Simulation summary

r2SCAN gives Zn2SnSe4 (I-4) (external pressure of 6 GPa) a relative volume variation of -10.79 %.
r2SCAN+D3(BJ) gives La4TeSe3Cl4 (Fmm2) a formation energy per atom of -2.42 eV atom⁻¹.
HSEsol+SOC gives Ag2Au (I4/mmm) a N(E) within ~0.2 eV of EF of 0.195 states/eV per atom and a mean Fermi velocity ⟨vF⟩ of 14.31 10⁵ m/s.
PBEsol predicts that TiNiCuIn (F-43m) has a cell volume per atom of 14.1 Å^3/atom.
HSE06 gives delta′-niobium mononitride a N(E) within ~0.2 eV of EF of 0.128 states/eV per atom.
SevenNet-0 (machine-learned potential) predicts that ordered Mg1.75Zn0.25Si (P-43m) has a formation energy per atom of -0.09 eV atom⁻¹.
r2SCAN predicts that BiTeF (P63mc) has a mass density of 7.054 g cm⁻³, a mean distance to the closest neighbouring atom of 2.699 Å, a lattice parameter a of 4.173 Å, a unit cell dimension c of 11.10 Å and an avg. NN distance at the Te site (10 neighbors) of 3.482 Å.
r2SCAN predicts that Hf2Zr2P (P-3m1) has a formation energy per atom of -0.49 eV atom⁻¹.
vdW-DF2 predicts that gold difluoride (Cmce) (under uniaxial strain of -1% in the [001] direction) (remark: doubtful: the differences between the cells may be largely numerical noise or rounding; without LO-TO splitting) has an ω_max(Γ) of 427 cm^-1.
PET-OMat-S (machine-learned potential) gives CaZn2Ag2 (I4/mmm) a formation energy per atom of -0.22 eV atom⁻¹.
r2SCAN+D3(BJ) gives VWSe3Te (P3m1) (lattice parameters set to TaWSe3Te values) a net spin moment of 0.17 μB/atom.
BEEF-vdW gives Heusler ScPd2In a lowest ω_opt(Γ) (< 0 if imaginary) of 91.82 cm^-1.